Computed values

TASK gives a (001)-oriented slab of Ni2Co (approx. thickness: 12 Å, orientation: {111} (parent cubic basis), substitution: Pt for outermost Ni) a work function of 5.09 eV.

PBEsol gives RuFeAl2 (Fm-3m) a total magnetic moment per atom of 0.29 μB/atom.

HSE06 gives the (001) surface of FeCoNi3 (Cmcm) (3.5 Å film) (remark: doubtful: the cells may be in different spin or electronic states, so their differences needn't come from the stated change) a total magnetic moment per atom of 1.60 μB/atom.

HISS gives a (110)-oriented In4Pd5Hf surface (P4/mmm) (9.4 Å slab) a calculated bandgap of 0.00 eV.

HSE12 gives a (100)-oriented U3O8 surface (Cmmm) (6.9 Å slab) a max. atomic spin moment ms of 0.844 Bohr magnetons.

PBEsol predicts that Nb_Ti in ZnTi2N MAX phase (1 in every 16 substituted) has a substitution energy E_sub of 0.86 eV.

r²SCAN+rVV10 gives a neutral Ge vacancy in Cs2GeAs2 (Ibam) (30-atom cell) a M_tot per cell of 3.999 Bohr magnetons and a max. atomic spin moment ms of 0.422 Bohr magnetons.

HSE06 predicts that Sc substituting for Ta (site 2 of 3) in ZrTaC2 (P3m1) (1 in 9) has a density of states within about 0.4 eV of the Fermi energy of 0.206 states/eV per atom.

HSE06 gives neutral V_S in Al2S2Se (I4_1md) (vs. pure elements, 40 atoms/cell) a defect formation energy of 3.81 eV.

vdW-DF-C09 predicts that a (110)-oriented AlMn2Mo surface (P4/mmm) (4.2 Å slab) (remark: doubtful) has a total magnetic moment per atom of 0.74 μB/atom.

r²SCAN+SOC gives Ag3AuLa3 (Imm2) a density of states within about 0.2 eV of the Fermi energy of 0.840 states/eV per atom.

PBEsol gives In3Lu3Te5Se (Cm) (remark: doubtful: it relaxed to a cell whose proportions differ from the given one's by over 8%) a mean atomic volume of 30.4 Å³ per atom.

r2SCAN gives GeSi7 (P-4m2) a calculated widest band gap in the vicinity of the Fermi level of 0.721 eV and a calculated HOMO-LUMO gap of 0.721 eV.

MACE-MPA-0 (machine-learned potential) gives GeSe2 (Fdd2) a Hill-averaged shear modulus GH of 11.13 GPa, an isotropic Young's modulus in the Voigt–Reuss–Hill (VRH) scheme of 27.73 GPa, a C11 of 32.94 GPa, a C12 of 2.70 GPa, a C13 of 16.21 GPa and a C33 of 31.77 GPa. Measurements on GeSe2 (amorphous) find a shear modulus of 11 GPa and a Young's modulus of 27.5 GPa.

r2SCAN gives Fe_Co (8-fold site) in Ga3Co4Ge (P4/mmm) (1 in every 16 substituted) a density of states within about 0.4 eV of the Fermi energy of 0.478 states/eV per atom, a M_tot per cell of 10.63 Bohr magnetons and a max. atomic spin moment ms of 1.980 Bohr magnetons.

r²SCAN+rVV10 gives Hf_Zr in PdIr2Zr (P4/mmm) (1 in every 8 substituted) a substitution energy E_sub of -0.18 eV.

PBEsol predicts that VCa6S7O (I4mm) has a mean atomic volume of 22.4 Å³ per atom.

HSE06 gives PdHf7N8 (P1) (middle impurity pair) (remark: doubtful: a label or description may not fit the structure that was computed) a density of states within about 0.4 eV of the Fermi energy of 0.178 states/eV per atom.

rev-vdW-DF2 predicts that BiSrBaCl (Cm) has a reciprocal of the direction-averaged inverse hole effective mass of 0.371 m_0.

N12 predicts that a (010)-oriented Mo3TaTi surface (Fmm2) (4.5 Å slab) (remark: doubtful: it includes the strain energy of another functional's geometry) has a surface energy γ of 2.68 J/m^2.

r2SCAN predicts that Zn_Pt in PtNbSi (Pnma) (1 in every 8 substituted) has an a-axis lattice constant of 6.444 Å, a lattice constant b of 3.801 Å, a lattice parameter c of 7.427 Å, a mean dopant–neighbour distance over the 4 closest atoms of 2.468 Å and a ΔV_atom/V_atom of -0.215 %.

r²SCAN+rVV10 gives neutral Al_Si in Al3LaSi (I4mm) (25 atoms per supercell) a density of states within about 0.4 eV of the Fermi energy of 0.416 states/eV per atom.

vdW-DF2 gives a (010)-oriented TiHf2N surface (Immm) (8.1 Å slab) (remark: doubtful: it includes the strain energy of another functional's geometry) a surface energy γ of 1.72 J/m^2.

OFR2 predicts that a (010)-oriented Rh3Ta2 surface (Fdd2) (13.1 Å slab) has a work function of 4.44 eV.